First-principles data

Task: estimate the r²SCAN result for VCo8 (space group I4/mmm, no. 139) (remark: doubtful).
Answer: density of states within about 0.2 eV of the Fermi energy 0.706 states/eV per atom, spin polarization near E_F -62.63 %, arithmetic mean of the Voigt and Reuss shear moduli 108.9 GPa, E_VRH 275.5 GPa, second-order elastic constant C11 384.3 GPa and second-order elastic constant C12 49.42 GPa

Task: estimate the r²SCAN result for Hf3ZrO (space group Pm-3m).
Answer: cell length a 4.507 Å

Task: estimate the PBEsol result for a Pd atom occupying an Ir lattice site in CrIr (space group P-6m2, no. 187) (1/18 substitution).
Answer: substitution energy E_sub 0.89 eV

Q: What does r²SCAN+D3(BJ)-ATM give for the (010) surface of Ga5NPAs3 (space group Imm2) (7.6 Å film) (remark: doubtful: it includes the strain energy of another functional's geometry)?
A: The E_surf is 0.80 J/m².